DFT results

crystal; symmetry; case; functional; result
(001) PdAu2 surface; I4/mmm; 17.8 Å slab; GGA-PBEsol; mean density of states in a window of roughly ±0.2 eV centred on EF 0.444 states/eV per atom
(010) LaY3O6 surface; Cm; 7.3 Å slab; GGA-PBE; ionization potential (IP) 3.97 eV